Computed values

Compound & Case & Method & Remark & Result \\
\hline
bare (110) face of copper & HfCl4 adsorbed on a full inhibitor layer of aniline (bound by aniline → C6H6N* + ½ H2; 3.7 per nm²), 1.08 nm² cell & r2SCAN+rVV10 & - & nearest-neighbour distance from the molecule's Hf to inhibitor C 2.74 Å; z-position of the precursor Hf relative to the top heavy atom of the undisturbed layer 1.2 Å; net Bader charge of the adsorbed molecule -0.09 e \\
bare (110) face of tungsten & reaction Hf(NMe2)4 → C8H23HfN4* + H* (by C-H scission; Hf(NMe2)4 = tetrakis(dimethylamido)hafnium) at a full inhibitor layer of aniline (bound by aniline → C6H6N* + ½ H2; 2.7 per nm²), 1.48 nm² cell & optB88-vdW//r2SCAN+rVV10 & not checked against measurements; the inhibitors move aside, over an unknown barrier & ΔE_rxn (separated reactants → adsorbed products) -0.64 eV \\
bare (0001) face of ruthenium & reaction [C6H5FN]* + Ru(tmm)(CO)3 → [C6H5FN]Ru(tmm)(CO)2* + CO (Ru(tmm)(CO)3 = tricarbonyl(trimethylenemethane)ruthenium) at a full inhibitor layer of FC6H4NH2 (bound by FC6H4NH2 → C6H5NF* + ½ H2; 2.5 per nm²), 1.57 nm² cell, gas at 10 Pa & transition-state theory on r2SCAN+rVV10 & not checked against measurements; an unconfirmed saddle; with estimated vibrations & log10 of the net rate per site in s⁻¹ at 150 °C, ignoring competing reactions -11.7; log10 of the net rate per site in s⁻¹ at 250 °C, ignoring competing reactions -9.7; log10 of the net rate per site in s⁻¹ at 350 °C, ignoring competing reactions -8.3 \\
a-Si3N4 slab terminated by NH2 (4.3 nm⁻²) and NH (4.3 nm⁻²) & H2O adsorbed on a full inhibitor layer of butanoic acid (bound by nPrCOOH + NH2* → C4H7O2* + NH3; 4.3 per nm²), 1.16 nm² cell & r2SCAN+rVV10 & one patch of a glass that a learned potential made; the slab has a lower form & change in the cell's dipole moment on adsorption (positive if its positive end points outward) -0.02 e Å; ZPE correction to E_ads 0.10 eV; entropy of adsorption in the harmonic approximation at 250 °C and 1 bar -142 J/(mol K) \\
bare (100) face of TiN & reaction [C3H7O]* + Ru(tmm)(CO)3 → [C3H7O]Ru(tmm)(CO)2* + CO (Ru(tmm)(CO)3 = tricarbonyl(trimethylenemethane)ruthenium) at a full inhibitor layer of isopropanol (bound by iPrOH → C3H7O* + ½ H2; 5.0 per nm²), less one molecule per cell,, 1.78 nm² cell & r2SCAN+rVV10 & not checked against measurements; from a constrained structure, not a true saddle; its electronic state is in doubt; other bonds change too & activation energy from the adsorbed state 3.54 eV \\
non-crystalline HfO2 with 6.7 surface OH groups per square nanometer & reaction O-H* + ZnEt2 → O-ZnEt* + C2H6 (ZnEt2 = diethylzinc), 1.19 nm² cell, gas at 10 Pa & transition-state theory on r2SCAN+rVV10 & this method missed its lab check on sticking probabilities; one patch of a glass that a learned potential made & log10 of the net rate per site in s⁻¹ at 150 °C, ignoring competing reactions 4.2; log10 of the net rate per site in s⁻¹ at 250 °C, ignoring competing reactions 3.5; log10 of the net rate per site in s⁻¹ at 350 °C, ignoring competing reactions 2.8; log10 of the net rate per site in s⁻¹ at 450 °C, ignoring competing reactions 2.3 \\
wurtzite-structure (B4) CoO(0001) with 5.7 bridging OH per nm², standing in for the native oxide of cobalt & reaction O-H* + Hf(NMe2)4 → O-Hf(NMe2)3* + HNMe2 (Hf(NMe2)4 = tetrakis(dimethylamido)hafnium) at a full inhibitor layer of butylphosphonic acid (bound by BuPO3H2 → PC4H10O3* + H*; 2.8 per nm²), 1.40 nm² cell & r2SCAN+rVV10 & a surface atom is drawn up, over an unknown barrier; an unconfirmed saddle; other bonds change too & net Bader charge of the reacting O atom at the TS -1.31 e; net Bader charge of the reacting H atom at the TS 0.58 e; net Bader charge of the reacting Hf atom at the TS 2.49 e; net Bader charge of the reacting N atom at the TS -1.25 e \\
amorphous Al2O3 with 7.2 F per nm² & reaction F* + HfCl4 → Cl* + HfFCl3 at a full inhibitor layer of (dimethylamino)trimethylsilane (bound by SiMe3(NMe2) → SiMe3(NMe2)*; 0.9 per nm²), 1.11 nm² cell, gas at 10 Pa & transition-state theory on HSE06-D3(BJ)//r2SCAN+rVV10 & not checked against measurements; from a constrained structure, not a true saddle; one patch of a glass that a learned potential made; the slab has a lower form; with estimated vibrations & log10 of the net rate per site in s⁻¹ at 150 °C, ignoring competing reactions 1.6; log10 of the net rate per site in s⁻¹ at 250 °C, ignoring competing reactions 4.0; log10 of the net rate per site in s⁻¹ at 350 °C, ignoring competing reactions 4.0 \\